formula; space group; case; method; remark; result
amorphous InGaO_x (In/Ga = 1/1); -; "O atom (bonded to 1 In and 2 Ga; 1.61 Å from the defect) at interstitial H (charge -1; as a hydroxyl; nearest metals Ga at 2.4 Å, Ga at 2.5 Å, Ga at 2.5 Å, Ga at 2.8 Å and In at 2.9 Å)"; LAK on r2SCAN geometries; "such values missed their lab check; a learned potential made the glass; it may ionize in a larger cell; metals trap two of the electrons, and in HSE06 such forms are almost never as stable as charge +1; includes a lasting rearrangement of the glass"; ¹⁷O quadrupole coupling C_Q (eQV_zz/h) 3.80 MHz
substitutional nitrogen impurity (N_O) in amorphous In-Ga-Zn-O of composition In:Ga:Zn = 2:3:1; -; at an O site originally bonded to Ga at 1.86 Å, Zn at 2.05 Å, In at 2.10 Å, In at 2.30 Å, Fermi level at the conduction band minimum, against ½N2 and ½O2; DD-PBE0; "a learned potential made the glass; not checked against measurements, and a related check on crystals missed; one site in one model"; "defect formation energy E^f[X^q] for q = +1 5.76 eV; defect formation energy E^f[X^q] for q = -1 3.33 eV"
adsorbed cyclo-C(CH₃)CH₂CH₂CH₂CH on the (211) surface of iridium; -; -; detailed balance with unit sticking on rev-vdW-DF2; this method missed its lab check on binding energies; "log10 of the desorption rate constant in s⁻¹ at 200 °C -5.6; log10 of the desorption rate constant in s⁻¹ at 300 °C -1.5; log10 of the desorption rate constant in s⁻¹ at 400 °C 1.3"
InGaZnO₄ quenched into the amorphous state at 3 K ps⁻¹; -; "Ga atom (bonded to 5 O; 3.45 Å from the defect) at an O vacancy (charge 0; the missing O was bonded to 3 In and 1 Zn; nearest metals Zn at 1.7 Å, In at 1.8 Å, In at 2.6 Å, In at 3.1 Å and In at 3.3 Å)"; HSE06 on r2SCAN geometries; "such values missed their lab check; a learned potential made the glass"; gallium-71 quadrupolar coupling C_Q 17.9 MHz
I* on Al-terminated Al₃Ti(110) (* = surface-bound atom); -; -; detailed balance with unit sticking on r2SCAN+rVV10//rev-vdW-DF2; the same calculation in rev-vdW-DF2 missed its lab check on binding energies; "log10 of the desorption rate constant in s⁻¹ at 200 °C -15.0; log10 of the desorption rate constant in s⁻¹ at 300 °C -9.9; log10 of the desorption rate constant in s⁻¹ at 400 °C -6.4"
OH/H₂O-terminated GaN(0001) (3:1, one ligand on every top Ga) after HF adsorption at 5.7 nm⁻²; -; 1.05 nm² cell; r2SCAN+rVV10; "a rebuilt layer, which a real surface needn't reach; the polar slab has an unscreened field; the starting surface has a lower form"; vacuum-level shift ΔE_vac from the unmodified surface, with the slab-interior potential as reference 0.52 eV
Ca,O-codoped wurtzite AlN with 4.17% of the cation sites occupied by Ca and 4.17% of the anion sites by O; -; stress-free, one quasi-random Al46Ca2N46O2 cell, lowest unconstrained path found for polarization reversal in 48 formula units; DFT-LDA; not checked against measurements; ΔEsw (switching barrier) 84.8 meV per formula unit
the aqueous oxidation of the Si-H bond of SiF3-H by H2O2; -; 3 further explicit waters, etchant at 1 mol/L, multistep oxidation; ωB97M-V/SMD//B3LYP-D4; this method missed its lab check; "Eel(reactant complex) − Eel(separated reactants) -20.8 kJ mol⁻¹; electronic energy change on forming the intermediate adduct from the isolated reactants -27.5 kJ mol⁻¹; electronic energy of the second transition state relative to the separated reactants (H-O forms, Si-H breaks, O-O breaks and H transfer) 33.5 kJ/mol; electronic energy of the post-reactive complex measured from the reactants at infinite separation -502.6 kJ mol⁻¹"
gaseous Ga(OEt)2⁻; -; singlet, anion of: diethoxogallium; ωB97X-D3(BJ); -; "minimum center–ligand bond length r(Ga–O) 1.902 Å; longest Ga–O distance from the central atom to a ligand 1.934 Å; angle O-Ga-O 95 degrees"
amorphous GaZnO_x (Ga/Zn = 5/1); -; O atom (bonded to 1 Ga and 2 Zn at 1.83 to 1.92 Å), defect-free, quenched sample 2; r2SCAN with semicore states; "such values missed their lab check; a learned potential made the glass"; ¹⁷O quadrupole coupling C_Q (eQV_zz/h) 4.34 MHz
cubic aluminium; Fm3̄m, No. 225; (111) cleavage, cut between atomic planes 2.30 Å apart; RPBE on rescaled r2SCAN geometries; not checked against measurements; "Griffith work of fracture after relaxation in a 1×1 in-plane cell (both fracture surfaces together) 1.505 J/m²; unrelaxed work of separation (both surfaces combined) 1.508 J/m²; peak cohesive stress in unrelaxed cleavage, approximated by the stress at r2SCAN's peak-stress opening 10.9 GPa"
amorphous indium gallium zinc oxide with an atomic ratio of In:Ga:Zn = 4:2:3; -; "H atom (of a hydroxyl; nearest O at 0.971 and 1.96 Å; its O has In at 2.08 Å (which has 6 O), In at 2.20 Å (5 O)) at interstitial H (charge +1; as a hydroxyl; nearest metals Ga at 2.4 Å, Zn at 2.5 Å, In at 2.5 Å, Zn at 2.7 Å and In at 2.7 Å)"; LAK on r2SCAN geometries; "such values missed their lab check, which had only other elements; a learned potential made the glass"; "C_Q(²H) 0.270 MHz; quadrupolar asymmetry parameter ηQ 0.07"